Simulation summary

Compound & Symmetry & Functional & Result \\
\hline
Li3Ag2FeCl8 & P-3m1 & r²SCAN+U & cell volume per atom 21.5 Å3/atom \\
YPdGa & #62 & r2SCAN & net magnetic moment μ 0.00 Bohr magnetons per atom \\